Computed values

formula & space group & case & method & result & observed \\
\hline
MgAsF5 & Immm, #71 & - & hybrid DFT (HSE06) & theoretical Eg^dir 4.425 eV & - \\
AgF2H & R-3m, #166 & - & AM05 & theoretical Eg^dir 1.587 eV & - \\
Li5NI2 & Immm, #71 & - & hybrid DFT (HSE06) & theoretical Eg^dir 3.614 eV & - \\
Sc2O3 (scandium oxide) & Pbca, #61 & +2.4% biaxial strain in the (100) plane & hybrid DFT (HSE06) & theoretical Eg^dir 5.768 eV; strain energy 12.76 meV atom⁻¹; direction-averaged in-plane stress σip (positive for tension) 7.192 GPa & unstrained Sc2O3 (bixbyite, Ia-3): band gap = 6.3 eV \\